Simulation summary

When the reaction MoHCp(CO)3* → MoCp(CO)3* + H* on Mo(110) precovered with 9.1 NH per nm² (simulation cell of 1.75 nm² in the surface plane) is calculated with harmonic transition-state theory on rev-vdW-DF2 (remark: this method missed its lab check on clean surfaces' barriers; an adsorbed state may be short-lived; it may split as it lands; the layer has a lower arrangement that the search missed; no saddle was found on the path; may be too fast, as any rise to the separated fragments isn't counted), the log10 of the forward rate constant in s⁻¹ (200 °C) is 10.6, the log10 of the forward rate constant in s⁻¹ (300 °C) is 11.2 and the log10 of the forward rate constant in s⁻¹ (400 °C) is 11.6. We ran harmonic transition-state theory on RPBE//rev-vdW-DF2 on the reaction Ti(CH3CH(CH3)O)2* → Ti(CH3CH(CH3)O)(CH3C(CH3)O)* + H* on Si/Ti-terminated Ti5Si3(0001) (remark: the program warned about an electronic state) and found that its log10 of the forward rate constant in s⁻¹ (200 °C) is 7.5, its log10 of the forward rate constant in s⁻¹ (300 °C) is 8.4, its log10 of the forward rate constant in s⁻¹ (400 °C) is 9.1 and its log10 of the backward rate constant in s⁻¹ (300 °C, per site at unit coverages) is 3.0.